formula  symmetry  theory  result
tetragonal Bi4Pd5  I4/m  DFT-r2SCAN  density of states at the Fermi level with spin-orbit coupling 0.55 per eV per atom
tetragonal CuGaLa6  I4/mmm  DFT-r2SCAN  worst-axis resistivity scaling figure of merit ρ0 × λ 32.8 ×10⁻¹⁶ Ω m²